Computed values

- Mo(110) surface step *Mo(acac)2 + *O → *Mo(CH₃C(O)CC(CH₃)O)(acac) + *OH, acac: acetylacetonate: harmonic transition-state theory on RPBE//rev-vdW-DF2 (remark: the barrier may be too low, as DFT didn't follow the whole path) log10 of the forward rate constant in s⁻¹ (200 °C, per site at unit coverages) -5.0, log10 of the forward rate constant in s⁻¹ (300 °C, per site at unit coverages) -2.0, log10 of the forward rate constant in s⁻¹ (400 °C, per site at unit coverages) 0.1, log10 of the backward rate constant in s⁻¹ (300 °C, per site at unit coverages) 1.5